Simulation summary

With CCSD(T)//ωB97X-D3(BJ), we obtain for the loss of F⁻ from SeO2F on gas-phase electron attachment to leave neutral SeO2 (remark: not checked against measurements) a reaction threshold energy from thermochemistry at 0 K of -1.66 eV.
With RPBE on r²SCAN geometries, we obtain for dissolved Co in Ta (Im-3m) (remark: the same calculation in r2SCAN missed its lab check) an equilibrium interstitial diffusion activation energy Q, measured from its lowest-energy site of 2.43 eV.
With r²SCAN+rVV10, we obtain for the polar Pca2₁ phase of HfO2 with 6.25 cat.% Ca and compensating vacancies on 3.12% of O sites (one Hf30Ca2O62 quasi-random supercell as a single-domain (111) film, equibiaxial strain of 0%, Voigt axes set with 1 on the long axis and 3 on the polarization vector counted from the fluorite structure) (remark: not checked against measurements) an elastic stiffness C44 of 89 GPa, an elastic stiffness C55 of 82 GPa and an elastic stiffness C66 of 115 GPa.
Calculations on the ionizing collision of an electron with a free Si(O)HBr molecule producing SiHBr + O⁺ + 2e with CCSD(T)//ωB97X-D3(BJ) (remark: not checked against measurements) yield a reaction threshold energy from thermochemistry at 0 K of 19.48 eV.
With ωB97M-V//ωB97X-D3(BJ), we obtain for the gas-phase reaction CoCp(CO) + Si(NH2)4 → CoH(NHSi(NH2)3)Cp(CO) (second reactant: a molecular model of an amino group; surface modeled: silicon nitride) an Eckart tunnelling correction κ at 100 °C for the highest transition state in the singlet channel of 1.9, an Eckart tunnelling correction κ at 200 °C for the highest transition state in the singlet channel of 1.5, an Eckart tunnelling correction κ at 300 °C for the highest transition state in the singlet channel of 1.3 and an Eckart tunnelling correction κ at 400 °C for the highest transition state in the singlet channel of 1.2.
Calculations on Li at the Si position in 4H-SiC (neutral defect at the silicon k site in 4H, 3 unpaired spins) with DFT-PBEsol (remark: from a small supercell, whose images affect the defect strongly) yield a distance between Li and its 3 nearest C neighbours of 2.07 Å, a stretching force constant between lithium and each of its 3 nearest carbon atoms of 3.0 eV/Å², a 4th shortest Li–C interatomic distance of 2.12 Å and a k_stretch(Li–C) for the 4th nearest C of 2.3 eV/Å².
With r²SCAN+rVV10, we obtain for Mg-W co-doped m-ZrO2 (P21/c), 3.12 cat% Mg and 3.12 cat% W (zero pressure, one Zr30MgWO64 SQS) a monoclinic angle β of 99.0 ° and a V/N_cation of 34.82 Å^3.
Calculations on an O atom (bonded to 1 In and 3 Zn; 3.42 Å from the defect) at an O vacancy holding two H (charge 0; as two H on metals; the missing O was bonded to 4 In; nearest metals In at 2.3 Å, In at 2.6 Å, In at 2.6 Å, In at 2.8 Å and Zn at 3.0 Å) in amorphous In-Zn mixed oxide with a molar In-to-Zn ratio of 1:2 with DFT-r2SCAN (remark: not checked against measurements; a learned potential made the glass; with the core hole its sign may differ) yield an initial-state O 1s core-level binding energy shift relative to the O average in the defect-free film of -0.08 eV and an initial-state O 1s core-level binding energy shift relative to the same atom in the defect-free structure of -0.01 eV.
With DFT-r2SCAN, we obtain for an H atom (neighbours Zn at 1.65 Å (which has 4 O), Zn at 2.11 Å (3 O), In at 2.25 Å (3 O); nearest O at 2.65 and 2.71 Å) at an O vacancy holding one H (charge 0; as H on metal; the missing O was bonded to 1 In and 3 Zn; nearest metals In at 1.6 Å, Zn at 2.2 Å, Zn at 2.3 Å, Zn at 3.0 Å and In at 3.2 Å) in amorphous InGaZnO4 (remark: a learned potential made the glass; it may ionize in a larger cell; this form is never the stable one in HSE06) a s-orbital spin population in the atom's PAW sphere of 0.042 electrons.
With CCSD(T)//PBE0-D3(BJ), we obtain for the gas-phase reaction SnH3I → SnH2I + H a bond dissociation enthalpy at 298 K of 307.9 kJ mol⁻¹.
Calculations on the reaction Hf(NMe2)4 → Hf(NMe2)3* + NMe2* (Hf(NMe2)4 = tetrakis(dimethylamido)hafnium) at a full inhibitor layer of 3-hexyne (bound by hexyne → C6H9* + ½ H2; 3.2 per nm²), less one molecule per cell, on clean Ru(0001) surface (1.57 nm² supercell) with optB88-vdW//r²SCAN+rVV10 (remark: not checked against measurements; from a constrained structure, not a true saddle) yield a TS energy relative to separated reactants of 1.42 eV, a ΔE‡ (from the adsorbed state) of 2.26 eV and a shift of the transition-state energy by the inhibitor, inhibited less uninhibited surface, each at its best site of 3.98 eV.
With B3LYP-D4/C-PCM, we obtain for the third intermediate in the aqueous cleavage of the Si-N bond of Si(NH2)(OH)2-NH2 (a cluster model of silicon nitride) by water (3 further explicit waters, in pure water, associative path; at this point: adduct) a Si(central)–N(leaving) bond length of 2.019 Å.
With DFT-PBEsol, we obtain for randomly placed Al vacancies in Al1 Ru1 (Pm-3m, cubic) (Al-site fraction 24%, overall site fraction 11.8/100) an RMS atomic displacement from lattice sites of 0.27 Å and a largest principal strain against the perfect crystal at equal volume (in any cell, uncertain by up to 2 points) of 0.8 %.
With RPBE//rev-vdW-DF2, we obtain for CH3CCHC(CH2)O(ads) → CH3CCHCCH2(ads) + O(ads) on CoAl(110) with mixed Al/Co termination a forward activation barrier from the adsorbed reactant of 0.61 eV.
Calculations on an O atom (in C8H10O2Ru; bonded to C; one of 2 alike) of the adsorbed product of the step Ru(dmbd)(CO)3 → Ru(dmbd)(CO)2* + CO (dmbd = 2,3-dimethylbutadiene) on NH2/NH-terminated β-Si3N4(0001) with 6.0 NH2 nm⁻² and 6.0 NH nm⁻² (surface concentration Γ = 0.67 nm⁻²) with PBEsol ΔSCF on r²SCAN+rVV10 geometries (remark: not checked against measurements; the product may have lower forms) yield a core-level O 1s binding-energy shift (relative to O bonded to C in gaseous Ru(dmbd)(CO)3) of -2.61 eV.
With DFT-r2SCAN, we obtain for Ni on Ga's site in alpha-Ga2O3 (R-3c) a Bader charge of the Ni atom in charge state +1 of 1.57 e, a Bader charge of the Ni atom in charge state 0 of 1.46 e and a Bader charge of the Ni atom in charge state -1 of 1.30 e.
Calculations on CH3CH2CH adsorbed on Co(0001) with r²SCAN+rVV10//rev-vdW-DF2 (remark: the same calculation in rev-vdW-DF2 missed its lab check) yield a formation energy w.r.t. CH4(g) + H2(g) of 2.28 eV.
With r²SCAN+rVV10, we obtain for a free-standing (001) slab of monoclinic (P21/c) HfO2 with 6 cation layers (2 H2O(ads) per side per cell, cell area 26 Å²) (remark: not checked against measurements) an energy with respect to the bulk monoclinic (P21/c) phase and isolated H2O at 0 K of -9.8 meV per cation.
Calculations on the gas-phase protolysis Ni(CH2CHCH2)Cp + N2H4 → Ni(NH2NH)Cp + CH3CHCH2 with ωB97X-D3(BJ) yield a S(TS) − S(separated reactants) at 298 K and 1 bar on the singlet spin surface of -161.0 J/(mol K) and a ΔZPE‡ (singlet, relative to separated reactants) of -8.3 kJ mol⁻¹.
Calculations on the gas-phase dissociative ionization e⁻ + SnMe3(OH) → SnMe3⁺ + OH + 2 e⁻ with PBE0-D3(BJ)//ωB97X-D3(BJ) (remark: not checked against measurements) yield a reaction threshold energy from thermochemistry at 0 K of 10.23 eV.
With DFT-r2SCAN, we obtain for an O atom (bonded to 4 In; 2.79 Å from the defect) at interstitial H (charge -1; as H on metal; nearest metals In at 1.9 Å, In at 2.0 Å, Ga at 2.8 Å, Ga at 3.2 Å and In at 3.4 Å) in amorphous In-Ga mixed oxide with a molar In-to-Ga ratio of 3:1 (remark: such values missed their lab check; a learned potential made the glass; usually not the lowest form at this charge) a ¹⁷O quadrupole coupling constant (C_Q) of -1.95 MHz and a quadrupolar asymmetry of 0.72.
Calculations on ZnO:Si (P63mc, [Si] = 2.6×10²¹ cm⁻³, 6.25% of Zn sites) (without spin-orbit coupling, periodic arrangement of neutral dopant atoms, undoped bulk r2SCAN cell dimensions) with HSE06 on r²SCAN geometries (remark: this method missed its lab check) yield a theoretical ΔEg on doping (host-like band edges) of -0.627 eV.
With scalar-relativistic MP2, we obtain for an isolated neutral Na–Xe atom pair (lowest-energy electronic solution found, head-on encounter, energy as ECM) (remark: not checked against measurements) a minimum approach distance at an energy of 1000 eV of 0.525 Å.
Calculations on randomly placed interstitial C atoms in CoSi (P213) (6.2 per 100 lattice sites) with DFT-PBEsol (remark: the interstitials may not be on their most stable site; a cell changed shape, which a film might not allow; not fully relaxed) yield an RMS atomic displacement from lattice sites of 0.21 Å, a largest principal strain against the perfect crystal at equal volume (in any cell, uncertain by up to 2 points) of 3.0 %, an average number of silicon atoms coordinating an interstitial of 2.8 and an average number of cobalt atoms coordinating an interstitial of 3.2.
With PBE0-D3(BJ)/SMD//B3LYP-D4 with no outer waters, we obtain for the aqueous conversion of [Ga(C2H8N2)(OH)(H2O)3]²⁺ (octahedral, singlet, ligand bound by 2 amine N) to [Ga(C2H8N2)(OH)(H2O)2]²⁺ (trigonal bipyramidal, singlet, ligand bound by 2 amine N) (balanced by liquid water; ligand, in any protonation state: ethylenediamine) (remark: not checked against measurements) a change in standard Gibbs free energy at 25 °C of 9.3 kJ mol⁻¹.
With CCSD(T)//ωB97X-D3(BJ), we obtain for the reaction SiH(NH2)2(g) → Si(NH2)2(g) + H(g) (remark: not checked against measurements) a bond cleavage energy at 0 K of 1.68 eV.
With PBEsol + transition-state theory with r²SCAN vibrations, we obtain for a Hf vacancy defect in Al1 Hf1 (Cmcm, orthorhombic) (remark: the same calculation in r2SCAN missed its lab check on diffusion in compounds; a lower path may exist) a log₁₀ of the defect's own diffusivity parallel to b (cm²/s, not multiplied by defect concentration) at 300 °C of -18.7.
Calculations on the gas-phase dissociation Si(CH2Ph)F3⁻ → SiF3⁻ + CH2Ph with ωB97M-V//ωB97X-D3(BJ) (remark: not checked against measurements; the ion is at best metastable) yield a ΔE of dissociation at 0 K of 0.65 eV.
Calculations on one triplet O2 molecule in organosilicate glass (SiCOH) with CH3/Si = 1/3 (Si30C10O55H30 model) (lowest-energy interstitial site of one cell, centre 2.65 Å from the nearest pristine host atom, shortest contact with the host O···H 2.66 Å) with PBE0-D3(BJ) on r²SCAN+rVV10 geometries (remark: not checked against measurements; the glass is a bond-switching model; the search can miss sites where the gas takes an electron or reacts) yield a gas insertion energy E_ins (w.r.t. the free gas, negative for binding) of -0.16 eV.
With RPBE//r²SCAN+rVV10, we obtain for the reaction Ge2H6(g) → GeH3* + GeH3* (dissociative adsorption) at the two atoms of one dimer (bare Si and bare Si) on Si(001)-2×1 with H background coverage around the reaction site and one Ge surface atom at the nearest like site not bonded to that site (2.36 nm² surface cell) (remark: not checked against measurements) an E_ads of the unreacted molecule (negative = bound) of 0.23 eV and a reaction energy with the separated reactants as the zero of energy, to the product of -1.86 eV.
Calculations on B-doped wurtzite Al0.75Sc0.25N with B on 8.33% of cation sites (Al32Sc12B4N48 SQS (one configuration), (0001) film strained biaxially by 0%, homogeneous +P to -P or reverse switching through the layered hexagonal structure) with r²SCAN+rVV10 yield a Ps along c (ΔP/2) of 122.2 μC cm⁻², a mean displacement of the anion sublattice relative to the cation sublattice of 1.114 Å and a path-averaged effective charge of an anion of -3.02 e.
With r²SCAN+rVV10, we obtain for the band of the wag of CH2 bonded to C and N (mixed with the umbrella of CH3 bonded to C; 3 modes per cell) at the reacting site after the step Si-H* + Hf(NEtMe)4 → Si-Hf(NEtMe)3* + HNEtMe on Si(100)-(2×1):H with one H bonded to each Si of every dimer (cell area 1.2 nm²) (remark: the product may have lower forms) an intensity-weighted mean harmonic frequency of 1364 cm-1.